Calculated properties

MgCs6Ge8 (space group Pa-3) by r²SCAN -> magnetic moment per atom 0.0 μ_B/atom